{"formula": "Mg3Zn3S4Se2", "sg": "Cm", "case": "neutral Zn vacancy (V_Zn) (site 2 of 3), 36-atom cell, from the pure elements", "xc": "LDA", "remark": "doubtful: it includes the strain energy of another functional's geometry", "defect formation energy [eV]": 3.94}
{"formula": "YSc4Ir5", "sg": "P4/mmm", "case": "neutral Sc antisite on the Y site (Sc_Y), 40-atom cell, from the pure elements", "xc": "LDA", "remark": "doubtful: it includes the strain energy of another functional's geometry", "defect formation energy [eV]": -0.15}
{"formula": "Ti3NbGe5Si3", "sg": "P2", "case": "neutral Ge vacancy (V_Ge) (next to 5 Ge, 2 Nb and 3 Ti), 36-atom cell, from the pure elements", "xc": "HSE06", "remark": "doubtful: it includes the strain energy of another functional's geometry", "defect formation energy [eV]": 1.77}
{"formula": "Cd4HgSeTe4", "sg": "Cm", "case": "neutral Hg antisite on the Cd site (Hg_Cd) (next to 4 Te), 30-atom cell, from the pure elements", "xc": "PBEsol", "defect formation energy [eV]": 0.49}
{"formula": "LaRuRhAs2", "sg": "I-4m2", "case": "neutral La antisite on the Ru site (La_Ru), 25-atom cell, from the pure elements", "xc": "PBEsol", "defect formation energy [eV]": 0.98}
{"formula": "MgCd3Zn2O6", "sg": "R3", "case": "neutral Cd vacancy (V_Cd), 24-atom cell, from the pure elements", "xc": "LDA", "remark": "doubtful: it includes the strain energy of another functional's geometry", "defect formation energy [eV]": 5.31}
{"formula": "Sr3CaO4", "sg": "Pm-3m", "case": "neutral Ca-on-Sr antisite, 32-atom cell, from the pure elements", "xc": "PBEsol", "defect formation energy [eV]": -0.38}
{"formula": "LaScNi2Sn2", "sg": "C2/m", "case": "neutral Sc vacancy, 24-atom cell, from the pure elements", "xc": "SevenNet-l3i5 (machine-learned potential)", "defect formation energy [eV]": 2.52}
{"formula": "SrGa2O4", "sg": "I-42d", "case": "neutral Sr interstitial, 28-atom cell, from the pure elements", "xc": "LDA", "remark": "doubtful: it includes the strain energy of another functional's geometry", "defect formation energy [eV]": 1.41}
{"formula": "Ca2GeS4", "sg": "P2_1", "case": "neutral S vacancy (V_S) (site 1 of 4), 28-atom cell, from the pure elements", "xc": "PBEsol+D3", "remark": "doubtful: it includes the strain energy of another functional's geometry", "defect formation energy [eV]": 2.32}
{"formula": "SrCaTi2N4", "sg": "P4mm", "case": "neutral Ti vacancy (site 1 of 2), 32-atom cell, from the pure elements", "xc": "PBEsol", "defect formation energy [eV]": 10.96}
{"formula": "Ta4CoP", "sg": "P4/mcc", "case": "neutral Co vacancy (V_Co), 24-atom cell, from the pure elements", "xc": "HSE06", "remark": "doubtful: it includes the strain energy of another functional's geometry", "defect formation energy [eV]": 2.99}
{"formula": "Sr2PAt", "sg": "R-3m", "case": "neutral At antisite on the Sr site (At_Sr), 28-atom cell, from the pure elements", "xc": "PBEsol", "defect formation energy [eV]": 3.49}
{"formula": "Mg3CdS2Se2", "sg": "Cmm2", "case": "neutral Se antisite on the S site (Se_S), 32-atom cell, from the pure elements", "xc": "HSE06", "defect formation energy [eV]": 0.18}
{"formula": "In3Al5P6Sb2", "sg": "Cm", "case": "neutral P vacancy (V_P) (site 1 of 6), 48-atom cell, from the pure elements", "xc": "PBEsol", "defect formation energy [eV]": 3.81}
{"formula": "AcMnOTe2", "sg": "C2/m", "case": "neutral interstitial Ar atom (Ar_i), 30-atom cell, from the pure elements", "xc": "r2SCAN+rVV10", "remark": "not the ground state; doubtful: it includes the strain energy of another functional's geometry", "defect formation energy [eV]": 4.24}
{"formula": "Pb4S3Se", "sg": "R-3m", "case": "neutral S vacancy (V_S) (site 2 of 2), 32-atom cell, from the pure elements", "xc": "PBEsol", "defect formation energy [eV]": 2.17}
{"formula": "Ni4Ga3Ge", "sg": "R3", "case": "neutral Ge-on-Ni antisite (next to 6 Ga, 1 Ge and 6 Ni), 32-atom cell, from the pure elements", "xc": "PBEsol", "defect formation energy [eV]": 2.79}
{"formula": "MgSnO2", "sg": "Aem2", "case": "neutral Mg vacancy, 32-atom cell, from the pure elements", "xc": "r2SCAN+D3(BJ)", "defect formation energy [eV]": 4.73}
{"formula": "SrZnSb2", "sg": "P4/nmm", "case": "neutral Sb vacancy (V_Sb) (8-fold site), 32-atom cell, from the pure elements", "xc": "PET-OMat-S (machine-learned potential)", "defect formation energy [eV]": 1.26}
{"formula": "BiSb2Te4", "sg": "R-3m", "case": "neutral Te vacancy (6-fold site), 28-atom cell, from the pure elements", "xc": "rev-vdW-DF2", "remark": "doubtful: it includes the strain energy of another functional's geometry", "defect formation energy [eV]": 0.10}
{"formula": "Mg3Si2", "sg": "P4/mbm", "case": "neutral Kr interstitial, 40-atom cell, Si-rich", "xc": "r2SCAN+SOC", "remark": "doubtful: it includes the strain energy of another functional's geometry", "defect formation energy [eV]": 4.43}
{"formula": "Ga2NP", "sg": "Cm", "case": "neutral interstitial Li atom (Li_i), 24-atom cell, from the pure elements", "xc": "WC", "remark": "doubtful: it includes the strain energy of another functional's geometry", "defect formation energy [eV]": 0.35}
{"formula": "In5AlAs4Sb2", "sg": "P1", "case": "neutral As vacancy (V_As) (site 4 of 4), 24-atom cell, from the pure elements", "xc": "PET-MAD-S 1.6 (machine-learned potential)", "defect formation energy [eV]": 2.99}
{"formula": "In4GaAl3N8", "sg": "Cm", "case": "neutral N vacancy (V_N) (site 6 of 8), 32-atom cell, from the pure elements", "xc": "rev-vdW-DF2", "remark": "doubtful: it includes the strain energy of another functional's geometry", "defect formation energy [eV]": 1.75}
{"formula": "Mg4SnSb", "sg": "P4/mmm", "case": "neutral Sb vacancy (V_Sb), 48-atom cell, from the pure elements", "xc": "PBEsol", "defect formation energy [eV]": 1.32}
{"formula": "La6SiP2S3", "sg": "C2/m", "case": "neutral S vacancy (V_S) (site 2 of 2), 36-atom cell, from the pure elements", "xc": "vdW-DF3-opt2", "remark": "doubtful: it includes the strain energy of another functional's geometry", "defect formation energy [eV]": 5.21}
{"formula": "BaPdCuSb2", "sg": "P4/nmm", "case": "neutral C interstitial, 30-atom cell, from the pure elements", "xc": "LDA", "remark": "doubtful: it includes the strain energy of another functional's geometry", "defect formation energy [eV]": 2.88}
{"formula": "BaCrSeO6", "sg": "C2", "case": "neutral O vacancy (site 3 of 3), 27-atom cell, from the pure elements", "xc": "HSE06", "remark": "doubtful: it includes the strain energy of another functional's geometry", "defect formation energy [eV]": 2.25}
{"formula": "SnGeTe2", "sg": "C2", "case": "neutral Ge antisite on the Sn site (Ge_Sn) (site 3 of 3), 36-atom cell, from the pure elements", "xc": "optB86b-vdW", "remark": "doubtful: it includes the strain energy of another functional's geometry", "defect formation energy [eV]": 0.42}
{"formula": "YScSb2", "sg": "P-3m1", "case": "neutral Sb interstitial (Sb_i), 36-atom cell, from the pure elements", "xc": "LDA", "remark": "doubtful: it includes the strain energy of another functional's geometry", "defect formation energy [eV]": 1.55}
{"formula": "Sr2NiCuP2", "sg": "P-6m2", "case": "neutral P interstitial, 24-atom cell, from the pure elements", "xc": "vdW-DF-cx", "remark": "doubtful: it includes the strain energy of another functional's geometry", "defect formation energy [eV]": 0.82}